Mn3InC (Pm-3m) (spins alternating (111) planes) was studied in PW91, where its net magnetization equals 0.00 μ_B/atom.
Within PBE+U, Co2InCrO5 (P63/mmc) is found to have a net magnetization of 0.00 μ_B/atom.
Fe2Co2PtNi7 (#25) (ε_biax = +1.5% in the (001) plane) was studied in PBE, where its net magnetization equals 1.13 μ_B/atom.
Mn2Ir5ZnP2 (#55) was studied in PBE, where its net magnetization equals 0.00 μ_B/atom.
Within r2SCAN, Sr2ZrRuO6 (#123) is found to have a net magnetization of 0.22 μ_B/atom.
Within PBEsol, Ruddlesden–Popper Sr3Co2O5Cl2 (ε_biax = -2% in the (001) plane) (remark: doubtful) is found to have a net magnetization of 0.23 μ_B/atom.
LaMnAu2 (#123) (ε_biax = +2% in the (001) plane) was studied in revPBE, where its net magnetization equals 1.02 μ_B/atom.
MnFe2 (#164) was studied in LDA, where its net magnetization equals 1.61 μ_B/atom.